Calculations on tetragonal Mn2Sn2Tm (space group No. 139) with PET-OMat-S (machine-learned potential) (remark: without LO-TO splitting) yield a highest phonon wavenumber at q = 0 (without LO–TO splitting) of 236 1/cm. With WC, we obtain for orthorhombic BCu2InSe4 (space group No. 40) (remark: doubtful: it includes the strain energy of another functional's geometry) a formation energy of -0.21 eV atom⁻¹. Calculations on tetragonal AuPdSn4 (space group No. 123) with DFT-PBEsol yield a lattice parameter a of 4.620 angstrom, a lattice parameter c of 6.621 angstrom, a density of 9.146 g/cm3 and a mean distance to the closest neighbouring atom of 2.820 angstrom. Calculations on La3Au2Ga2 (space group C2/m) with DFT (r2SCAN) yield a volume per atom of 26.8 Å3/atom. With DFT-PBEsol, we obtain for tetragonal CdPb4Te5 (space group No. 139) (+2% (001) biaxial strain) an E_strained − E_unstrained of 8.866 meV/atom and a direction-averaged in-plane stress σip (positive for tension) of 2.120 GPa. With DFT (r2SCAN), we obtain for AgNaIn2Te4 (space group I-42m) a computed smallest direct gap of 0.644 eV. With rev-vdW-DF2, we obtain for GeSb4S7 (space group P-3m1) (-0.75% biaxial strain in the (0001) plane) a computed smallest direct gap of 0.337 eV. Calculations on hexagonal Bi2In (space group No. 191) with DFT (LDA) yield a DOS within ~0.2 eV of EF of 0.518 states/eV per atom. Calculations on hexagonal AgAuNa2Se2 (space group No. 187) (at the lattice parameters of Na2AgAuTe2) with DFT-PBEsol yield a computed energy band gap of 0.00 eV. Calculations on TaCo2Al (space group Fm-3m) with hybrid DFT (HSE06) (remark: doubtful: it includes the strain energy of another functional's geometry) yield a formation energy of -0.58 eV atom⁻¹. With HSEsol, we obtain for Ni5In3 (space group Cmmm) (remark: doubtful: the k-mesh, or the interpolation on it, may be too coarse) a DOS within ~0.2 eV of EF of 0.415 states/eV per atom. Calculations on triclinic C4H5BrN2O (space group No. 2) (at a pressure of 1 GPa) with PET-OMat-S+D3(BJ) (machine-learned potential) (remark: without LO-TO splitting) yield a highest phonon wavenumber at q = 0 (without LO–TO splitting) of 3537 1/cm. With DFT-PBEsol, we obtain for Ni3AuCu2Sb2 (space group Amm2) a formation energy of -0.01 eV atom⁻¹. With DFT (r2SCAN), we obtain for hexagonal PPbRb (space group No. 186) a formation energy of -0.39 eV atom⁻¹. With PET-MAD-S 1.6 (machine-learned potential), we obtain for YZnSn2 (space group P4/nmm) (+1.2% uniaxial strain along [100]) an E_strained − E_unstrained of 0.801 meV/atom and a uniaxial stress σ (positive in tension) of 0.956 GPa. With r2SCAN+rVV10, we obtain for cubic Ag7Cd (space group No. 225) (at the lattice parameters of Ag7In) a DOS within ~0.2 eV of EF of 0.279 states/eV per atom. Calculations on rhombohedral La2MgS6Si (space group No. 148) with hybrid DFT (HSE06) yield a computed energy band gap of 2.20 eV. Calculations on tetragonal Au4Cu4Ru (space group No. 139) with SevenNet-l3i5 (machine-learned potential) (remark: doubtful: it relaxed to a cell whose proportions differ from the given one's by over 8%) yield a volume per atom of 15.1 Å3/atom. With mBEEF, we obtain for Mo2Au (space group I4/mmm) a DOS within ~0.2 eV of EF of 0.649 states/eV per atom and an average electron speed at the Fermi level of 5.820 10⁵ m/s. Calculations on rhombohedral AuBa2P (space group No. 160) with LC-ωPBE+SOC (remark: without LO-TO splitting) yield a highest phonon wavenumber at q = 0 (without LO–TO splitting) of 211 1/cm. Calculations on C9H5N (space group P-1) (+0.75% biaxial strain in the (001) plane) with HSE06+D3(BJ) yield a computed energy band gap of 3.86 eV. Calculations on tetragonal Ir5Ni (space group No. 123) with r2SCAN+rVV10 yield a DOS within ~0.2 eV of EF of 0.946 states/eV per atom. With HSEsol, we obtain for monoclinic Cr2Cu2S6Sb (space group No. 12) (↑↑↓) a largest local magnetic moment (spin contribution) of 2.716 Bohr magnetons. With rev-vdW-DF2, we obtain for trigonal In2SeTe (space group No. 164) a volume per atom of 33.2 Å3/atom.